DFT results

Compound, System, Theory, Remark, Ground-state intrinsic atomic orbital charge q_IAO of O [e]
m-phase HfO2(001) on an amorphous SiO2 layer, O atom (bonded to 1 Si at 1.62 Å and 2 Hf at 2.12 to 2.23 Å; at the interface) in a stack, HSE06, one small model of the interface, -0.86